Computed values

hybrid DFT (HSE06) gives Hf$_{2}$RuN$_{3}$ (Immm, #71) (on the lattice of Hf2NbN3) a density of states within about 0.2 eV of the Fermi level of 0.191 states/eV per atom.
DFT (LDA) predicts that GaAl$_{3}$N$_{3}$Bi (P3m1, #156) has a calculated band gap of 0.00 eV.
DFT (PBEsol) predicts that CaTiPt2Sn (I-4m2) has a lowest optical phonon at the zone centre (negative if imaginary) of 77.06 cm⁻¹.
DFT (PBEsol) gives NbCo$_{2}$Si$_{2}$ (I4/mmm, #139) a density of states within about 0.4 eV of the Fermi level of 0.594 states/eV per atom and a highest zone-centre vibration of the computed cell of 561.7 cm⁻¹.
DFT (r2SCAN) predicts that Ba2CaB2Se4O2 (P-1) (remark: doubtful) has a hole mass (harmonic mean over directions) of 1.651 m_e.
DFT (PBEsol) predicts that GaAlBAs$_{3}$ (Imm2, #44) (remark: doubtful) has a mean electronic relative permittivity of 12.22 and a long-wavelength refractive index (mean over directions) of 3.496.
DFT (PBEsol) gives CsMg$_{2}$GaSe$_{4}$ (I$\bar{4}$2m, #121) (remark: without LO-TO splitting) a highest zone-center phonon of 249 cm⁻¹.
DFT (PBEsol) gives Ga$_{2}$Al$_{2}$BP$_{5}$ (R3m, #160) (+1.5% biaxial strain in the (10-10) plane, other dimensions held) (remark: doubtful) a static dielectric constant of 11.8.
HISS predicts that AgHg$_{2}$LuSe$_{2}$S$_{2}$ (Cm, #8) has a calculated smallest direct gap of 1.248 eV and a hole mass (harmonic mean over directions) of 0.845 m_e.
HSEsol gives Ru$_{7}$Pd (Im$\bar{3}$m, #229) (on the lattice of Fe7Pd) a lowest optical phonon at the zone centre (negative if imaginary) of -347.9 cm⁻¹.
OFR2 predicts that WCu$_{2}$In (P4/mmm, #123) has a volume of 14.7 Å³ per atom.
PET-MAD-S 1.6 (machine-learned potential) predicts that Fr$_{2}$LuAgBr$_{6}$ (Fm$\bar{3}$m, #225) has a lowest optical phonon at the zone centre (negative if imaginary) of 18.62 cm⁻¹.